Simulation summary

When Pd2CuAu in P4/mmm is calculated with r2SCAN, the plasma frequency is 6.29 eV, the rms Fermi velocity is 6.49 ×10⁵ m/s, the resistivity times mean free path is 9.44 ×10⁻¹⁶ Ω m², the lowest plasma frequency is 6.27 eV, the highest plasma frequency is 6.34 eV and the resistivity times mean free path along best axis is 9.06 ×10⁻¹⁶ Ω m².
We ran r2SCAN on the Ca-Pt-Sn compound Ca$_8$Pt$_2$Sn in C2/m, no. 12 and found that its plasma frequency is 2.38 eV, its rms Fermi velocity is 3.80 ×10⁵ m/s, its resistivity times mean free path is 34.6 ×10⁻¹⁶ Ω m², its lowest plasma frequency is 1.74 eV, its highest plasma frequency is 2.87 eV and its resistivity times mean free path along best axis is 24.0 ×10⁻¹⁶ Ω m².
We ran r2SCAN on the Sr-Mg-Zn compound Sr$_2$MgZn$_3$ in Fmmm, no. 69 and found that its plasma frequency is 4.59 eV, its rms Fermi velocity is 5.30 ×10⁵ m/s, its resistivity times mean free path is 13.8 ×10⁻¹⁶ Ω m², its lowest plasma frequency is 4.19 eV, its highest plasma frequency is 4.87 eV and its resistivity times mean free path along best axis is 12.7 ×10⁻¹⁶ Ω m².
When the Ba-In-Sn compound Ba$_2$In$_6$Sn in P$\bar{3}$m1, no. 164 is calculated with r2SCAN, the plasma frequency is 3.76 eV, the rms Fermi velocity is 6.23 ×10⁵ m/s, the resistivity times mean free path is 23.6 ×10⁻¹⁶ Ω m², the lowest plasma frequency is 2.89 eV, the highest plasma frequency is 4.13 eV and the resistivity times mean free path along best axis is 20.0 ×10⁻¹⁶ Ω m².
We ran r2SCAN on the Ni-Cu-Au compound NiCu$_4$Au$_2$ in I4/mmm, no. 139 and found that its plasma frequency is 5.82 eV, its rms Fermi velocity is 6.81 ×10⁵ m/s, its resistivity times mean free path is 10.4 ×10⁻¹⁶ Ω m², its lowest plasma frequency is 5.68 eV, its highest plasma frequency is 6.08 eV and its resistivity times mean free path along best axis is 9.89 ×10⁻¹⁶ Ω m².
When the Y-Au-Ga compound YAu$_2$Ga$_2$ in P4/nmm, no. 129 is calculated with r2SCAN, the plasma frequency is 5.69 eV, the rms Fermi velocity is 7.66 ×10⁵ m/s, the resistivity times mean free path is 12.2 ×10⁻¹⁶ Ω m², the lowest plasma frequency is 5.28 eV, the highest plasma frequency is 5.88 eV and the resistivity times mean free path along best axis is 11.2 ×10⁻¹⁶ Ω m².
When Y₄AuTe₃ in Cmmm is calculated with r²SCAN+rVV10, the plasma frequency is 2.71 eV, the rms Fermi velocity is 3.54 ×10⁵ m/s, the resistivity times mean free path is 27.1 ×10⁻¹⁶ Ω m², the lowest plasma frequency is 2.33 eV, the highest plasma frequency is 2.92 eV and the resistivity times mean free path along best axis is 21.4 ×10⁻¹⁶ Ω m².
When the magnesium rhodium antimonide MgRhSb in Pnma, no. 62 is calculated with r2SCAN, the plasma frequency is 3.57 eV, the rms Fermi velocity is 4.07 ×10⁵ m/s, the resistivity times mean free path is 17.9 ×10⁻¹⁶ Ω m², the lowest plasma frequency is 2.57 eV, the highest plasma frequency is 4.62 eV and the resistivity times mean free path along best axis is 11.0 ×10⁻¹⁶ Ω m².